First-principles data

According to phonons at Γ and the response to a field (r²SCAN), Cu2ZnGeTe2S2 (Pmn21) has a zero-frequency dielectric constant ε(0) given to AMSET of 12.0 and an effective phonon energy for polar optical scattering of 28 meV.
According to phonons at Γ and the response to a field (r²SCAN+rVV10), CaGeSe2 (Pm) has a zero-frequency dielectric constant ε(0) given to AMSET of 30.3 and an effective phonon energy for polar optical scattering of 24 meV.
At the phonons at Γ and the response to a field (r²SCAN) level, MgSb2O4 (P42/mbc) shows a zero-frequency dielectric constant ε(0) given to AMSET of 9.1 and an effective phonon energy for polar optical scattering of 51 meV.
At the phonons at Γ and the response to a field (r²SCAN+rVV10) level, the magnesium cadmium selenide MgCd2Se3 (Imm2) shows a zero-frequency dielectric constant ε(0) given to AMSET of 8.5 and an effective phonon energy for polar optical scattering of 27 meV.
At the phonons at Γ and the response to a field (r²SCAN+U) level, the lanthanum molybdenum oxide La2Mo3O12 (C2/c) shows a zero-frequency dielectric constant ε(0) given to AMSET of 12.1 and an effective phonon energy for polar optical scattering of 47 meV.
According to phonons at Γ and the response to a field (r²SCAN+rVV10), Hg2ZnTe2S (Cmc21) has a zero-frequency dielectric constant ε(0) given to AMSET of 16.8 and an effective phonon energy for polar optical scattering of 17 meV.
According to phonons at Γ and the response to a field (r²SCAN+rVV10), SiAsS (P-1) has a zero-frequency dielectric constant ε(0) given to AMSET of 8.2 and an effective phonon energy for polar optical scattering of 54 meV.
According to phonons at Γ and the response to a field (r²SCAN), Be2PN3 (Cmc21) has a zero-frequency dielectric constant ε(0) given to AMSET of 8.7 and an effective phonon energy for polar optical scattering of 128 meV.
At the phonons at Γ and the response to a field (r²SCAN) level, Cu2HgSiTe3S (Cm) shows a zero-frequency dielectric constant ε(0) given to AMSET of 17.1 and an effective phonon energy for polar optical scattering of 12 meV.
At the phonons at Γ and the response to a field (r²SCAN) level, the calcium tin fluoride Ca3SnF2 (Cmcm) shows a zero-frequency dielectric constant ε(0) given to AMSET of 21.6 and an effective phonon energy for polar optical scattering of 26 meV.
According to phonons at Γ and the response to a field (r²SCAN+rVV10), ordered Mg0.75Cd0.25Te (P-4m2) (temperature: 600, bands: hse06, carriers: electrons, doping: 19) has a zero-frequency dielectric constant ε(0) given to AMSET of 7.9 and an effective phonon energy for polar optical scattering of 29 meV.
According to phonons at Γ and the response to a field (r²SCAN+rVV10), the cadmium beryllium telluride Cd3BeTe4 (I-42m) (temperature: 300, bands: hse06, carriers: electrons, doping: 19) has a zero-frequency dielectric constant ε(0) given to AMSET of 10.3 and an effective phonon energy for polar optical scattering of 21 meV.